Relaxed structures from a DFT study of Si on Hf's site next to W on Hf's site in HfZrO4 (Pc); polar orthorhombic phase, Hf and Zr in alternate (001) planes

They can include metastable forms, forms that only their symmetry keeps from distorting, and reference structures, such as a clean host or a free molecule. Many lattices were held, and may come from another functional. Learned potentials proposed many of the starting structures, and made any amorphous part.

A supercell with the defect (14 Hf, 64 O, 1 Si, 1 W and 16 Zr atoms, charge +2), relaxed in r2SCAN:
96
Lattice="10.5309 0 -0.0159 -0.0154 5.0511 10.1562 5.2654 -10.1022 -0.008" pbc="T T T"
Hf 10.666 -8.943 0.027
Hf 8.055 -6.24 0.021
Hf 5.44 -3.848 0.005
Hf 2.792 -1.192 0.021
Hf 8.026 -1.185 0.001
O 11.949 -5.233 1.204
O 4.031 -4.842 1.235
O 9.332 -4.843 1.248
O 1.391 -0.186 1.23
O 9.27 0.229 1.248
O 6.689 -5.178 1.261
O 4.03 0.229 1.345
O 6.648 -0.2 1.357
O 11.219 -7.858 1.733
O 5.959 -7.845 1.7
O 8.562 -2.198 1.73
O 8.571 -7.179 1.846
O 13.861 -7.19 1.753
O 11.249 -2.854 1.77
O 5.942 -2.819 1.792
O 3.368 -2.175 1.806
Zr 12.998 -3.859 2.438
Zr 12.958 -8.854 2.487
Zr 5.109 -6.189 2.495
Zr 10.374 -6.189 2.489
Zr 7.729 -3.858 2.54
Zr 10.29 -1.177 2.499
Zr 2.341 1.213 2.544
Zr 5.051 -1.127 2.637
O 11.323 0.118 3.624
O 6.493 -5.228 3.818
O 11.761 -5.079 3.809
O 9.11 -4.914 3.839
O 3.871 -4.734 3.819
O 3.327 -0.2 3.783
O 8.771 0.126 3.843
O 5.943 0.342 3.974
O 15.028 -7.201 4.249
O 12.408 -7.685 4.251
O 9.848 -7.381 4.328
O 7.088 -2.751 4.267
O 9.808 -2.245 4.308
O 7.151 -7.9 4.381
O 12.469 -2.615 4.446
O 4.56 -2.141 4.521
Si 5.765 1.725 4.891
Hf 8.083 -6.271 5.082
Hf 13.4 -6.088 5.063
Hf 5.487 -3.906 5.109
Hf 10.658 -3.881 5.125
Hf 10.585 1.261 5.072
W 2.923 -1.25 5.234
Hf 8.101 -1.265 5.186
O 12.056 -0.306 6.131
O 6.72 -5.278 6.323
O 14.625 -4.889 6.349
O 4.033 0.068 6.293
O 11.989 -5.274 6.364
O 9.381 -4.945 6.359
O 9.418 0.091 6.35
O 6.826 -0.323 6.451
O 5.952 2.083 6.515
O 8.651 2.787 6.744
O 3.366 -2.239 6.84
O 6.002 -2.914 6.885
O 11.264 -2.919 6.895
O 8.696 -2.322 6.858
O 0.732 2.1 6.9
O 3.361 2.852 6.893
Zr 5.195 -1.152 7.588
Zr 2.535 1.141 7.553
Zr 7.778 1.124 7.585
Zr 5.136 3.779 7.632
Zr 10.378 3.796 7.628
Zr 7.741 -3.933 7.652
Zr 12.99 -3.92 7.674
Zr 10.385 -1.265 7.659
O 11.785 -0.2 8.801
O 6.465 -5.266 8.88
O 11.722 -5.23 8.925
O 9.118 -4.907 8.92
O 14.363 -4.929 8.887
O 6.484 -0.166 8.931
O 3.885 0.186 8.862
O 9.109 0.152 8.888
O 7.067 2.278 9.228
O 7.162 -2.868 9.412
O 12.407 -2.864 9.416
O 4.505 -2.224 9.364
O 9.774 -2.21 9.445
O 1.905 2.179 9.424
O 4.507 2.836 9.394
O 9.741 2.812 9.399
Hf 5.407 -3.888 10.124
Hf 13.348 -1.185 10.092
Hf 10.71 1.166 10.105

A supercell with the defect (14 Hf, 64 O, 1 Si, 1 W and 16 Zr atoms, charge +2), relaxed in HSE06:
96
Lattice="10.5309 0 -0.0159 -0.0154 5.0511 10.1562 5.2654 -10.1022 -0.008" pbc="T T T"
Hf 10.662 -8.94 0.033
Hf 8.049 -6.245 0.031
Hf 5.436 -3.843 0.016
Hf 2.785 -1.198 0.028
Hf 8.02 -1.192 0.002
O 11.959 -5.222 1.209
O 9.34 -4.855 1.25
O 4.038 -4.85 1.247
O 1.395 -0.175 1.228
O 9.272 0.217 1.245
O 6.694 -5.168 1.268
O 4.031 0.221 1.348
O 6.649 -0.191 1.357
O 5.97 -7.831 1.689
O 11.228 -7.845 1.721
O 13.874 -7.206 1.741
O 8.57 -2.212 1.718
O 8.581 -7.192 1.836
O 5.949 -2.804 1.785
O 11.258 -2.84 1.763
O 3.373 -2.185 1.8
Zr 12.997 -3.862 2.445
Zr 5.108 -6.192 2.504
Zr 10.371 -6.189 2.493
Zr 7.722 -3.853 2.549
Zr 10.279 -1.177 2.505
Zr 2.334 1.214 2.545
Zr 7.69 1.244 2.493
Zr 5.041 -1.123 2.638
O 11.302 0.141 3.61
O 6.475 -5.212 3.817
O 11.746 -5.059 3.806
O 9.095 -4.922 3.836
O 3.856 -4.747 3.823
O 3.314 -0.205 3.79
O 8.745 0.096 3.826
O 5.931 0.363 3.961
O 12.413 -7.672 4.23
O 15.027 -7.212 4.242
O 9.858 -7.365 4.32
O 7.095 -2.752 4.267
O 9.811 -2.254 4.299
O 7.152 -7.886 4.363
O 12.478 -2.595 4.45
O 4.566 -2.136 4.503
Si 5.774 1.742 4.877
Hf 8.084 -6.27 5.091
Hf 13.406 -6.096 5.078
Hf 5.484 -3.896 5.117
Hf 10.655 -3.877 5.137
Hf 10.597 1.271 5.08
W 2.93 -1.251 5.24
Hf 8.108 -1.274 5.197
O 12.08 -0.294 6.123
O 6.734 -5.266 6.325
O 4.037 0.043 6.317
O 9.432 0.08 6.346
O 12.001 -5.264 6.369
O 9.392 -4.957 6.361
O 14.643 -4.909 6.352
O 6.841 -0.325 6.464
O 5.965 2.094 6.498
O 8.665 2.77 6.738
O 3.381 -2.266 6.816
O 6.013 -2.904 6.877
O 11.273 -2.907 6.891
O 8.71 -2.34 6.852
O 0.75 2.113 6.889
O 3.374 2.835 6.883
Zr 5.196 -1.156 7.6
Zr 2.536 1.139 7.565
Zr 7.775 1.122 7.59
Zr 5.13 3.775 7.638
Zr 10.378 3.79 7.636
Zr 7.735 -3.932 7.659
Zr 12.987 -3.917 7.681
Zr 10.376 -1.271 7.673
O 11.769 -0.19 8.799
O 6.449 -5.254 8.877
O 11.708 -5.222 8.925
O 9.103 -4.922 8.919
O 14.347 -4.943 8.884
O 6.468 -0.155 8.935
O 9.093 0.138 8.886
O 3.87 0.173 8.872
O 7.056 2.286 9.214
O 4.493 -2.237 9.349
O 7.15 -2.859 9.399
O 12.397 -2.856 9.402
O 9.761 -2.221 9.436
O 1.894 2.188 9.412
O 4.497 2.824 9.382
O 9.732 2.8 9.384
Hf 5.403 -3.884 10.13
Hf 13.346 -1.194 10.102
Hf 10.708 1.173 10.116

A supercell with the defect (14 Hf, 64 O, 1 Si, 1 W and 16 Zr atoms, charge +2), relaxed in PBEsol:
96
Lattice="10.5309 0 -0.0159 -0.0154 5.0511 10.1562 5.2654 -10.1022 -0.008" pbc="T T T"
Hf 10.668 -8.945 0.025
Hf 8.056 -6.243 0.022
Hf 5.441 -3.846 0.004
Hf 2.791 -1.192 0.017
Hf 8.029 -1.185 0.001
O 11.945 -5.235 1.209
O 4.026 -4.841 1.239
O 1.385 -0.188 1.234
O 6.684 -5.18 1.265
O 9.328 -4.841 1.254
O 4.023 0.23 1.345
O 9.267 0.229 1.254
O 6.643 -0.201 1.357
O 11.22 -7.859 1.736
O 5.958 -7.845 1.7
O 8.562 -2.197 1.736
O 8.573 -7.181 1.848
O 13.86 -7.193 1.755
O 11.251 -2.852 1.769
O 5.943 -2.821 1.796
O 3.367 -2.177 1.805
Zr 12.994 -3.862 2.434
Zr 5.104 -6.188 2.491
Zr 10.37 -6.189 2.488
Zr 7.726 -3.861 2.536
Zr 10.288 -1.175 2.498
Zr 2.335 1.209 2.54
Zr 7.688 1.243 2.496
Zr 5.044 -1.125 2.628
O 11.326 0.116 3.624
O 6.494 -5.233 3.818
O 11.763 -5.085 3.809
O 9.112 -4.913 3.839
O 3.871 -4.729 3.819
O 3.329 -0.196 3.779
O 8.777 0.127 3.847
O 5.945 0.331 3.956
O 15.031 -7.193 4.249
O 12.419 -7.7 4.258
O 9.85 -7.371 4.332
O 7.1 -2.766 4.272
O 9.814 -2.239 4.309
O 7.151 -7.906 4.377
O 12.469 -2.62 4.445
O 4.567 -2.138 4.515
Si 5.762 1.712 4.904
Hf 8.082 -6.271 5.079
Hf 13.399 -6.087 5.06
Hf 5.489 -3.909 5.105
Hf 10.658 -3.882 5.122
Hf 10.584 1.263 5.071
W 2.931 -1.255 5.233
Hf 8.104 -1.267 5.188
O 12.06 -0.302 6.138
O 6.713 -5.278 6.328
O 4.044 0.076 6.293
O 11.983 -5.273 6.367
O 9.373 -4.938 6.363
O 14.621 -4.886 6.355
O 6.822 -0.309 6.448
O 9.418 0.092 6.361
O 5.955 2.094 6.536
O 8.653 2.788 6.747
O 3.373 -2.239 6.844
O 6.005 -2.907 6.882
O 11.266 -2.917 6.894
O 8.695 -2.317 6.867
O 0.735 2.104 6.899
O 3.361 2.852 6.891
Zr 2.534 1.138 7.546
Zr 7.734 -3.935 7.648
Zr 5.195 -1.149 7.59
Zr 7.781 1.124 7.589
Zr 5.129 3.786 7.627
Zr 10.372 3.797 7.623
Zr 12.985 -3.923 7.67
Zr 10.384 -1.265 7.662
O 11.786 -0.201 8.803
O 6.464 -5.267 8.88
O 11.724 -5.233 8.924
O 9.117 -4.904 8.919
O 14.363 -4.926 8.889
O 6.486 -0.168 8.931
O 3.885 0.187 8.862
O 9.111 0.152 8.893
O 7.075 2.269 9.237
O 7.163 -2.873 9.41
O 12.408 -2.868 9.411
O 4.509 -2.218 9.364
O 9.777 -2.206 9.446
O 1.909 2.174 9.418
O 4.511 2.842 9.391
O 9.743 2.817 9.396
Hf 5.407 -3.89 10.121
Hf 13.349 -1.186 10.089
Hf 10.712 1.166 10.103

A supercell with the defect (14 Hf, 64 O, 1 Si, 1 W and 16 Zr atoms, charge +2), relaxed in RPBE:
96
Lattice="10.5309 0 -0.0159 -0.0154 5.0511 10.1562 5.2654 -10.1022 -0.008" pbc="T T T"
Hf 10.672 -8.945 0.019
Hf 8.062 -6.24 0.013
Hf 5.446 -3.851 -0.005
Hf 2.796 -1.19 0.014
Hf 8.036 -1.181 0
O 11.937 -5.251 1.206
O 4.021 -4.838 1.227
O 1.381 -0.2 1.236
O 6.678 -5.196 1.257
O 9.321 -4.836 1.254
O 4.023 0.234 1.342
O 9.264 0.239 1.254
O 6.642 -0.215 1.361
O 5.944 -7.862 1.728
O 11.211 -7.871 1.753
O 13.846 -7.183 1.778
O 11.24 -2.866 1.79
O 5.935 -2.839 1.812
O 3.363 -2.174 1.817
O 8.555 -2.192 1.754
O 8.564 -7.175 1.864
Zr 12.997 -3.866 2.426
Zr 5.104 -6.189 2.49
Zr 10.373 -6.197 2.491
Zr 7.728 -3.868 2.53
Zr 10.296 -1.176 2.493
Zr 2.347 1.208 2.535
Zr 7.686 1.243 2.501
Zr 5.056 -1.133 2.63
O 11.369 0.06 3.653
O 6.503 -5.248 3.813
O 11.77 -5.106 3.805
O 9.12 -4.913 3.837
O 3.876 -4.722 3.809
O 3.359 -0.179 3.773
O 8.807 0.149 3.846
O 5.968 0.299 3.97
O 12.417 -7.733 4.3
O 9.847 -7.406 4.344
O 15.039 -7.185 4.268
O 7.097 -2.766 4.271
O 9.812 -2.229 4.323
O 12.472 -2.63 4.44
O 1.892 2.176 4.398
O 4.563 -2.13 4.535
Si 5.75 1.673 4.935
Hf 8.08 -6.279 5.075
Hf 13.388 -6.09 5.055
Hf 5.486 -3.91 5.1
Hf 10.655 -3.881 5.113
Hf 10.584 1.25 5.058
Hf 8.089 -1.251 5.172
W 2.91 -1.237 5.214
O 12.039 -0.311 6.154
O 6.699 -5.286 6.323
O 14.602 -4.863 6.35
O 4.046 0.123 6.253
O 11.969 -5.274 6.361
O 9.357 -4.921 6.358
O 6.799 -0.286 6.42
O 9.4 0.111 6.357
O 5.934 2.09 6.567
O 8.631 2.816 6.779
O 5.991 -2.909 6.899
O 11.251 -2.922 6.907
O 8.668 -2.289 6.88
O 3.35 -2.196 6.859
O 0.714 2.093 6.915
O 3.34 2.874 6.916
Zr 2.532 1.143 7.542
Zr 10.393 -6.305 7.616
Zr 15.639 -6.297 7.61
Zr 7.736 -3.93 7.643
Zr 10.385 -1.251 7.648
Zr 5.188 -1.132 7.565
Zr 7.779 1.133 7.584
Zr 12.991 -3.916 7.659
O 11.798 -0.214 8.799
O 3.898 0.203 8.841
O 6.476 -5.279 8.875
O 11.736 -5.244 8.916
O 9.129 -4.887 8.911
O 14.375 -4.908 8.881
O 6.498 -0.185 8.914
O 9.123 0.172 8.887
O 7.097 2.25 9.264
O 7.184 -2.892 9.435
O 12.43 -2.887 9.431
O 4.528 -2.199 9.373
O 1.927 2.158 9.438
O 9.766 2.839 9.418
O 4.531 2.859 9.405
O 9.799 -2.189 9.455
Hf 5.407 -3.887 10.117
Hf 13.351 -1.184 10.082
Hf 10.712 1.164 10.101
